Computed values

Eu2Pt6Si (space group #12) by EV93 => density of states N(E) averaged over approximately EF ± 0.2 eV 2.054 states/eV per atom, degree of spin polarisation around EF 83.41 %, largest on-site spin moment 6.387 μB
wolframite-type manganese(II) molybdate, fixed MgMoO4 cell by hybrid DFT (HSE06) => largest on-site spin moment 4.468 μB, median energy of optical transitions 4.856 eV
Ni2CuSb (space group P4/mmm) by DFT (PBEsol) => ΘD (elastic) 348.0 K
AlSF (space group #2) by rev-vdW-DF2 => G_VRH 17.91 GPa, Hill-averaged Young's modulus 44.96 GPa, Hill-averaged Poisson ratio 0.255